Computed values

1. GaPdSc (#62), (1 0 1) slab, outermost layer Pd, subsurface Sc<sub>2</sub>Ga: r²SCAN WF 3.73 eV
2. CsCl-type AlRh, isolated Te solute atom: r²SCAN (remark: it replaces Al) dissolution energy at saturation 3.39 eV, volume change 10.7 Å³ per solute atom
3. Bi<sub>25</sub>GaO<sub>39</sub> (#1), N incorporated on the O sublattice, site 1a at 0.32 0.53 0.42: HSE trap level E<sub>t</sub> − E<sub>v</sub> (+1/0) 0.42 eV, trap depth E<sub>c</sub> − E<sub>t</sub> (+1/0) 3.01 eV, trap level E<sub>t</sub> − E<sub>v</sub> (0/−1) 0.92 eV, trap depth E<sub>c</sub> − E<sub>t</sub> (0/−1) 2.51 eV
4. cristobalite-like GeSe<sub>2</sub> (#122), (1 1 2) slab, outermost layer 0.5 Se (out of 2 Se), subsurface Ge, from the bulk band edges: HSE ionization energy 6.01 eV
5. N<sub>4</sub>Sr<sub>3</sub>W (#31), H interstitial: DD-RSH-CAM trap level E<sub>t</sub> − E<sub>v</sub> (+1/−1) 2.30 eV, trap depth E<sub>c</sub> − E<sub>t</sub> (+1/−1) 1.51 eV
6. Pr(HF)(BF4)2F (P21/m), (100) surface, ending in F (out of F3B) over F, B (out of FB), 2 F, F (out of FB), F2B (out of F3B) and Pr, from the bulk band edges: HSE (remark: 4f levels left out) ionization energy 12.49 eV
7. β-Ga<sub>2</sub>O<sub>3</sub> (#12), C incorporated on the O sublattice complexed with In incorporated on the Ga sublattice: HSE (remark: the host may rearrange around C_O–In_Ga(+2)) metastable trap level E<sub>t</sub> − E<sub>v</sub> (+2/+1) 2.42 eV, metastable trap depth E<sub>c</sub> − E<sub>t</sub> (+2/+1) 1.76 eV
8. PPdSr<sub>6</sub> (#12): r2SCAN+rVV10 volume per atom 43.6 Å^3/atom
9. HfSiO4 (I41/amd), Si on Hf's site next to Ti on Hf's site: HSE (remark: Si_Hf–Ti_Hf(-4) may not be converged; shallow levels aren't counted) min. stable charge state -4 e
10. GeIn<sub>7</sub>IrO<sub>8</sub> (#216), N incorporated on the O sublattice, site 16e at 0.88 0.88 0.88, in the growth that favours it most: r2SCAN with HSE06 band edges ΔH<sub>f</sub> (E<sub>F</sub> = E<sub>VBM</sub> + E<sub>g</sub>/2) 1.90 eV
11. Cu2CdGeTeSe3 (Cm), Te vacancy, in the growth that favours it most: r2SCAN+rVV10 with HSE06 band edges (remark: further charges may be stable) ΔH<sub>f</sub> (E<sub>F</sub> = E<sub>VBM</sub> + E<sub>g</sub>/2) 1.65 eV
12. tetragonal zircon BiO<sub>4</sub>V (#141), vanadium vacancy defect: r2SCAN with HSE06 band edges no. of unpaired electrons for defect charge +3 0.00, no. of unpaired electrons for defect charge +2 1, no. of unpaired electrons for defect charge +1 0.00, no. of unpaired electrons for defect charge -5 0.00
13. beta-N<sub>4</sub>Si<sub>3</sub> (#176), C incorporated on the Si sublattice complexed with an O interstitial: HSE (remark: some electrons of C_Si–O_i(-6) may be the host's own; C_Si–O_i(-6) may not be converged; C_Si–O_i can rearrange into a lower defect) net spin magnetic moment m<sub>s</sub> at defect charge -6 0 Bohr magnetons
14. AuGeSc (#186), (0001) slab, outermost layer a half-occupied layer of Sc, subsurface Au and, on the other side, outermost layer a half-occupied layer of Sc, subsurface Ge: r²SCAN mean surface energy γ 1.44 J m⁻², azimuthally averaged mean surface stress (tensile > 0) 0.4 N/m
15. GaInO<sub>4</sub>Zn (#10), Ga-on-Zn antisite defect complexed with Li incorporated on the Zn sublattice, an ordered alloy: r²SCAN lowest energy found at a separation of 4.61 Å relative to the nearest-neighbor pair (charge state 0) 0.14 eV, lowest energy found at a separation of 4.68 Å relative to the nearest-neighbor pair (charge state 0) 0.11 eV
16. NaTb(SO<sub>4</sub>)<sub>2</sub>·H<sub>2</sub>O (#152), (10-10) slab, outermost layer O, subsurface 3 O, H (out of OH), a half-occupied layer of H, S, NaTbO, S, a half-occupied layer of H and OH, from the bulk band edges: HSE (remark: 4f levels left out) ionization energy 8.67 eV
17. MgO<sub>8</sub>S<sub>2</sub>Sr (#148), neutral Mg vacancy defect, Mg-rich: r²SCAN unrelaxed E<sub>form</sub> 11.67 eV, change in net magnetic moment 2 Bohr magnetons
18. β-Al<sub>2</sub>O<sub>4</sub>Sr (#173), F incorporated on the O sublattice, site 6c at 0.09 0.37 0.51, in the growth that favours it most: r2SCAN with HSE06 band edges ΔH<sub>f</sub> (E<sub>F</sub> = E<sub>VBM</sub> + E<sub>g</sub>/2) -0.04 eV
19. B<sub>2</sub>IrV<sub>2</sub> (#58), isolated Cr solute atom: r²SCAN (remark: it replaces V) dissolution energy at saturation 0.06 eV, volume change -0.4 Å³ per solute atom, solute magnetic moment 1.6 Bohr magnetons
20. L12 Al<sub>3</sub>Zr (#221), (1 1 1) slab, outermost layer Al3Zr, subsurface Al3Zr: r²SCAN tensile surface stress τ averaged over in-plane directions 2.5 N/m
21. ordered SiSe<sub>1.5</sub>S<sub>0.5</sub> (#8), (1 0 0) slab, outermost layer Se, subsurface S, from the bulk band edges: HSE ionization energy 6.51 eV
22. InGaSe (62.5% In) (#160), random solid solution: HSE calculated E<sub>g</sub> 1.36 eV
23. Bi<sub>2</sub>S<sub>8</sub>Sn<sub>5</sub> (#164): r2SCAN+rVV10 monolayer EA 5.18 eV, monolayer thickness between outermost atomic centers 23.35 angstrom, layer strain upon isolation from the bulk 0.0 %, interlayer spacing in the crystal 26.07 angstrom, shortest interatomic distance between layers 3.60 angstrom
24. ordered Ge<sub>0.75</sub>Si<sub>0.25</sub>O<sub>2</sub> (#154), Al incorporated on the Si sublattice: DD-RSH-CAM (remark: further charges may be stable) 300 K emission peak width (FWHM) for capture of a CBM electron by the 0 charge state 0.86 eV
25. FeSe2 (Pa-3), neutral Fe vacancy, Fe-rich: r²SCAN unrelaxed E<sub>form</sub> 2.03 eV, change in net magnetic moment 2 Bohr magnetons
26. Dy<sub>3</sub>InS<sub>6</sub> (#58), (0 1 0) slab, outermost layer Dy, subsurface S and S: r²SCAN (remark: 4f levels left out) E<sub>SS</sub> − E<sub>V</sub> (filled surface states) 0.70 eV, tensile surface stress τ averaged over in-plane directions 0.4 N/m
27. Al<sub>2</sub>Ca<sub>2</sub>O<sub>5</sub> (#69), Al vacancy defect, site 8g at 0.32 0 0: r2SCAN with HSE06 band edges no. of unpaired electrons for defect charge -2 1, no. of unpaired electrons for defect charge -3 0.00
28. C<sub>5</sub>H<sub>4</sub>CdN<sub>2</sub>O<sub>5</sub> (#14): r2SCAN+rVV10 monolayer thickness between outermost atomic centers 6.08 angstrom, interlayer spacing in the crystal 5.91 angstrom, shortest interatomic distance between layers 1.68 angstrom
29. Cd2AsCl2 (P21/c), Cd vacancy, site 4e at 0.44 0.59 0.24, in the growth that favours it most: r2SCAN+rVV10 with HSE06 band edges (remark: further charges may be stable) defect formation energy ΔH<sub>D</sub>,q (q = -2, E<sub>F</sub> = E<sub>V</sub>) 2.73 eV
30. tungstenite (S<sub>2</sub>W) (#194), S vacancy defect complexed with a S vacancy defect: HSE (remark: v_S–v_S(-2) has its parts in two layers) trap level E<sub>t</sub> − E<sub>v</sub> (−1/−2) 1.44 eV, trap depth E<sub>c</sub> − E<sub>t</sub> (−1/−2) 0.07 eV
31. GaAlP2 (P-4m2), Al vacancy, in the growth that favours it most: r2SCAN with HSE06 band edges (remark: further charges may be stable) ΔH<sub>f</sub> (E<sub>F</sub> = E<sub>VBM</sub> + E<sub>g</sub>/2) 3.51 eV
32. Li<sub>3</sub>NbO<sub>4</sub> (#13), Cl incorporated on the O sublattice, site 4g at 0.26 0.14 0.02: r2SCAN with HSE06 band edges (remark: further charges may be stable) trap level E<sub>t</sub> − E<sub>v</sub> (+1/0) 4.04 eV, trap depth E<sub>c</sub> − E<sub>t</sub> (+1/0) 1.43 eV